Computed values

* Mg_Si in TaSi2(10-12) (Si termination, depth 1.9 Å): rev-vdW-DF2 h_Mg above the clean-surface top atomic plane -1.97 Å, distance of Mg from the ideal lattice position 0.09 Å, minimum Mg–Si interatomic distance 2.60 Å, minimum Mg–Ta interatomic distance 2.69 Å, Bader charge on Mg 1.45 e, maximum host-atom displacement 0.16 Å
* the aqueous cleavage of the Si-Ge bond of Si(GeH3)(OH)2-GeH3 (a cluster model of SiGe) by two HF, 3 further explicit waters, etchant at 1 mol/L, its parts already together, associative path: ωB97M-V/C-PCM//B3LYP-D4 (remark: this method missed its lab check) relative Gibbs energy of the post-reaction complex (25 °C, separated reactants as zero) -94.1 kJ/mol
* reaction Mo(CH2CHCH2)Cp(CO)2* + H* → Mo(CH2CHCH2)(CO)2* + CpH* on Mo(110) precovered with 4.6 H per nm², 1.75 nm² cell: rev-vdW-DF2 (remark: the barrier may be far too high, as the path may not begin at the reactant's lowest pose; the barrier may be too low, as DFT didn't follow the whole path; DFT didn't follow the whole path) Mo-C bond length in the transition state (breaking bond) 3.40 Å, C-H bond length in the transition state (forming bond) 1.12 Å, absolute value of the transition-state imaginary frequency, frozen slab 33 cm^-1, Bader charge on the adsorbate in the transition state (net) -2.88 e, zero-point energy correction to the forward activation energy 0.01 eV
* Ti_3 cluster on a 1T-HfS2 monolayer: r2SCAN+rVV10 (remark: this method missed its lab check; reactions weren't searched for, so a lower one may exist) ΔE (surface-bond-breaking vs lowest-energy intact configuration) -0.04 eV
* the reaction Ni(tmeda)Cl2* + Si* → Ni(tmeda)Cl* + SiCl* on Ni/Si-terminated NiSi(111), tmeda: tetramethylethylenediamine: r2SCAN+rVV10//rev-vdW-DF2 (remark: the same calculation in rev-vdW-DF2 missed its lab check; the surface itself rearranges; a much lower path may exist; only an estimate, as no saddle converged; further bonds break past the saddle) activation energy relative to the separately adsorbed reactants 1.82 eV
* gas-phase ligand-exchange reaction GeCl4 + SiH(CH3)3 → GeHCl3 + SiCl(CH3)3: ωB97M-V//ωB97X-D3(BJ) (remark: not checked against measurements) ΔH‡(298 K) relative to separated reactants on the singlet surface 141.6 kJ/mol
* wurtzite GaN co-doped with Ca (12.5% of cation sites) and Zr (12.5% of cation sites), stress-free, one quasi-random Ga36Ca6Zr6N48 cell: PBEsol (remark: not checked against measurements) basal-plane static dielectric constant at fixed strain 11.77, c-axis static dielectric constant, strain-clamped 14.12
* non-crystalline In–Ga–Zn oxide with [In]:[Ga]:[Zn] = 1:1:2, O atom (neighbours Zn at 1.94 Å (which has 3 O), Ga at 1.97 Å (4 O), Zn at 2.00 Å (4 O), Zn at 2.06 Å (4 O); 2.47 Å from the defect) at an O vacancy (charge +1; the missing O was bonded to 2 In and 2 Zn; nearest metals Zn at 1.8 Å, In at 2.2 Å, In at 2.5 Å, Zn at 2.6 Å and Ga at 3.3 Å): r²SCAN (remark: not checked against measurements; a learned potential made the glass; this form is never the stable one in HSE06) A_iso(¹⁷O) -52.1 MHz, principal ¹⁷O hyperfine coupling constant of smallest magnitude -45.8 MHz, principal ¹⁷O HFCC (middle in magnitude) -46.0 MHz, oxygen-17 principal hyperfine parameter A of largest magnitude -64.6 MHz
* the aqueous cleavage of the Nb-O bond of NbO(OH)2-ONbO(OH)2 (a cluster model of Nb2O5) by HCl, 3 further explicit waters, etchant at 1 mol/L, its parts already together, a path on which the metal first binds the new group: ωB97M-V/SMD//B3LYP-D4 (remark: this method missed its lab check; includes the metal's uptake of water; the metal may hold too few waters; forms with a further bridge, which can be much lower, were left out) relative electronic energy of the pre-reactive complex (separated reactants set to zero) -105.6 kJ/mol, TS1 electronic energy relative to the free reactants (Nb-Cl bond forms) -73.5 kJ/mol, electronic energy of INT1 (scissile bond intact, new group other than water bound to the metal) relative to the isolated reactants -130.5 kJ/mol, electronic energy of TS2 (2 H transfers) relative to the separated reactants -68.7 kJ/mol, electronic energy, with respect to the isolated reactants, of the second intermediate with the bond unbroken and a new group other than H2O bound to the metal centre -103.6 kJ/mol, ΔE_el of the Nb–O bond-breaking transition state TS3 vs. separated reactants -65.3 kJ/mol
* bare Ru(0001) slab, reaction Ru(C6H6)(chd) → C12H13Ru* + H* (by C-H scission; Ru(C6H6)(chd) = (benzene)(1,3-cyclohexadiene)ruthenium), 1.01 nm² cell: RPBE//r2SCAN+rVV10 (remark: r2SCAN+rVV10 missed its lab check on barriers; crowded by its periodic images; the adsorbed molecule has a nearly broken bond) activation barrier from the adsorbed state 0.35 eV
* CF3(a) → CF2(a) + F(a) on the Cu(111) facet: harmonic transition-state theory on rev-vdW-DF2 (remark: this method missed its lab check on barriers) log10 of the forward rate constant in s⁻¹ at 200 °C 8.0, log10 of the forward rate constant in s⁻¹ at 300 °C 8.9, log10 of the forward rate constant in s⁻¹ at 400 °C 9.5, log10 of the backward rate constant in site⁻¹ s⁻¹ at 300 °C and unit coverages 10.5
* amorphous In-Ga-Zn oxide (In:Ga:Zn = 1:3:6), O atom (bonded to 1 In, 1 Ga and 1 Zn at 1.84 to 2.05 Å), defect-free, quenched sample 2: r²SCAN (remark: such values missed their lab check; a learned potential made the glass) oxygen-17 quadrupolar coupling C_Q 5.47 MHz, EFG tensor asymmetry 0.44
* pseudomorphic gold on silver (100): rev-vdW-DF2 (remark: the same calculation in r2SCAN+rVV10 missed its lab check on wetting) ΔE per atom for adding monolayer 1 from unstrained bulk metal (< 0 for wetting) -0.09 eV, formation energy per atom of monolayer 2 relative to the unstrained bulk metal 0.05 eV, formation energy per atom of monolayer 3 relative to the unstrained bulk metal 0.02 eV, γ(1 ML/substrate) − γ(bare substrate), with μ_metal = E_bulk -0.17 J m-2, mean adatom binding energy in the first ML, gas-phase atom reference (positive = bound) 3.46 eV, first-monolayer subsurface energy relative to the surface overlayer, per atom (negative if burial is favoured) -0.01 eV
* clean Si0.75Ge0.25(001)-2×1, band of the bend of SiH bonded to Ge and two Si (2 modes per cell) at the reacting site after the step SiH2Cl2(g) → SiHCl2* + H* (at the two atoms of one dimer (bare Si and bare Si)), 2.4 nm² cell: r2SCAN+rVV10 (remark: the product may have lower forms) intensity-weighted harmonic frequency ΣI_iω_i/ΣI_i 614 cm^-1, harmonic frequency of the deuterated isotopologue (D replacing H) 463 cm^-1
* non-crystalline In–Ga–Zn oxide with [In]:[Ga]:[Zn] = 1:2:1, Ga atom (bonded to 4 O; 3.74 Å from the defect) at interstitial H (charge -1; as H on metal; nearest metals Zn at 1.6 Å, Ga at 1.8 Å, In at 3.1 Å, Ga at 3.2 Å and Ga at 3.2 Å): r²SCAN (remark: such values missed their lab check; a learned potential made the glass; usually not the lowest form at this charge) nuclear quadrupole coupling constant C_Q of ⁷¹Ga -17.7 MHz, EFG tensor asymmetry 0.65
* beta-Si3N4, gallium-on-silicon substitution, with the pure elements as reservoirs: HSE06 (remark: not checked against measurements) defect formation energy at mid-gap 1.61 eV, equilibrium charge state for a mid-gap Fermi level -1 e, ΔE_f(q = 0) with the Fermi energy at the VBM 3.85 eV, ΔE_f(q = -1) with the Fermi energy at the VBM 4.50 eV